First-principles data

Compound	Symmetry	System	Method	Remark	Result
Pd impurity at the (11-22) symmetric tilt boundary with [1-100] tilt axis in hexagonal close-packed Ru	-	1 solute atom per 0.95 nm²	RPBE	only its sign in r2SCAN was checked against measurements	free-surface minus interface segregation energy per solute atom (Rice-Wang, negative = embrittling), with the most stable site on either fracture surface -1.00 eV
sinoite (disilicon dinitride oxide)	-	fluorine substitutional on oxygen neighboring an oxygen-on-nitrogen antisite (F_O–O_N), charge +1, spin 1/2, about C1 symmetry, nucleus: N with 3 Si at 1.70 to 1.74 Å, 3.16 Å from the atom with the most spin	r2SCAN on HSE06 geometries	this charge is never the stable one	CQ(¹⁴N) -2.31 MHz; N↑ − N↓ in the atom's Voronoi cell 0.011 electrons
the reaction SiH3N(CH3)2* → SiH2N(CH3)2* + H* on Ni/Si-terminated NiSi(111) precovered with 1.9 (Cp) per nm²	-	1.54 nm² cell	harmonic transition-state theory on rev-vdW-DF2	this method missed its lab check on clean surfaces' barriers; an adsorbed state may be short-lived; the saddle has no imaginary mode on a rigid slab; the saddle is mainly another motion than the bond's breaking; may be too fast, as any rise to the separated fragments isn't counted	decadic logarithm of the forward rate coefficient in s⁻¹ at 200 °C 11.4; decadic logarithm of the forward rate coefficient in s⁻¹ at 300 °C 11.6; decadic logarithm of the forward rate coefficient in s⁻¹ at 400 °C 11.7
silicon monovacancy near the interface of Si2N2O with the (001) face of silicon	-	2.3 Å deep on the Si side of interface 1, 4 Si bonds at the site	hybrid DFT (HSE06)	one site in one model; shallow levels aren't counted; a nearby site is lower; a lower state of another sort isn't counted; includes a wider rearrangement of the stack	most stable defect charge state with the Fermi energy at the top of the silicon valence band 2 e; equilibrium defect charge for the Fermi level at EC of Si 0.00 e
HfZrO4	Pc	Al on Hf's site next to Ga on Hf's site, polar orthorhombic phase, Hf and Zr in alternate (001) planes, charge -1, spin 1/2, about C1 symmetry, nucleus: O with 1 Al at 2.04 Å, 1 Hf at 2.05 Å, 1 Zr at 2.18 Å and 1 O at 2.23 Å, 2.23 Å from the atom with the most spin	PBEsol on HSE06 geometries	this charge is never the stable one	¹⁷O A_iso -50.1 MHz; anisotropic ¹⁷O hyperfine coupling constant b (A∥ = a + 2b) -45.4 MHz; CQ(¹⁷O) -3.61 MHz; N↑ − N↓ in the atom's Voronoi cell 0.289 electrons
short-circuited TiN(111)/Al0.67Sc0.33N(0001)/TiN(111) capacitor with a wurtzite film and Ti-terminated electrodes	-	8 cation planes thick, ordered alloy with zigzag chains of the rarer cation, rock-salt TiN strained to fit the film, abrupt single-domain model, polarized from bottom to top, with one N moved from the film's outermost layer into the electrode at the top interface, one per 55 Å², neutral cell, planes counted from the interface that the polarization points away from	r2SCAN+rVV10	not checked against measurements; the electrode is strained by up to 5.6%	Bader charge averaged over the cations in cation plane 1 2.15 e; Bader charge averaged over the cations in cation plane 2 2.23 e; Bader charge averaged over the cations in cation plane 3 2.23 e; Bader charge averaged over the cations in cation plane 4 2.23 e; Bader charge averaged over the cations in cation plane 5 2.23 e; Bader charge averaged over the cations in cation plane 6 2.23 e
amorphous Ga-Zn mixed oxide with a molar Ga-to-Zn ratio of 1:2	-	Zn atom (with a share of the trapped electrons; neighbours O at 1.98, 2.04 and 2.23 Å; nearest metal Zn at 2.34 Å; 4.12 Å from the defect) at interstitial H (charge -1; as a hydroxyl; nearest metals Zn at 2.2 Å, Zn at 2.4 Å, Zn at 2.4 Å, Zn at 2.4 Å and Zn at 2.7 Å)	r2SCAN ΔSCF	not checked against measurements; a learned potential made the glass; metals trap two of the electrons, and in HSE06 such forms are almost never as stable as charge +1; includes a lasting rearrangement of the glass; without the cell's charged background, about 0.2 eV higher per unit of positive charge	zinc 2p core-level binding energy minus its mean value in the film without defects -0.46 eV
wurtzite AlN	P63mc	Hf on Al's site, charge 0, spin 1/2, about Cs symmetry, nucleus: N with 4 Al at 1.87 to 1.90 Å, 3.55 Å from the atom with the most spin	hybrid DFT (HSE06)	-	smallest-magnitude principal value of the ¹⁴N hyperfine tensor 22.8 MHz; nitrogen-14 hyperfine interaction tensor eigenvalue with the middle absolute value 22.9 MHz; ¹⁴N HFC tensor principal value of greatest magnitude 27.9 MHz; part of the ¹⁴N hyperfine constant a_iso due to core-electron spin polarization -1.12 MHz
Zn4SeS3	P-43m, No. 215	tantalum in an interstitial position (Ta_i), alloy with ordered site occupancies	r2SCAN with HSE06 band edges	a lower state may be missing; a charge may not be stable; a further charge may be stable	maximum stable charge state 5 e
clean monoclinic ZrO2(-111) surface	-	band of the rock of CH3 bonded to N (mixed with the antisymmetric N-C stretch of CH3 bonded to N; the 3rd highest in wavenumber of 3 such; one mode per cell) at the reacting site after the step SiMe3(NMe2) → SiMe3* + NMe2*, simulation cell of 1.3 nm²	DFT-PBEsol	such values missed their lab check in r2SCAN+rVV10; the product may have lower forms	harmonic normal-mode frequency 1009 cm⁻¹
substitutional As on the Ga site near the interface of HfO2 on GaAs(110)	-	1.1 Å into the GaAs from interface 2, the lower (110) face of GaAs against HfO2, site bonded to 3 As + 1 O	DFT (r2SCAN)	one site in one model; includes a wider rearrangement of the stack; the defect moves or rebonds away from this site; not converged with the cell's size; the same calculation in HSE06 missed its lab check	energy of the 0/-2 transition level relative to the valence-band edge of GaAs 0.64 eV
one Nb atom on free-standing monolayer 1H-MoS2 with O substituting both S atoms of one column	-	-	rev-vdW-DF2 on r2SCAN+rVV10 geometries	the same calculation in r2SCAN+rVV10 missed its lab check; a lower state that displaces an atom of the sheet isn't counted	E_sheet + E_free atom − E_sheet+atom at the most stable site 3.76 eV; energy relative to an adatom on the pristine sheet at its deepest site -0.79 eV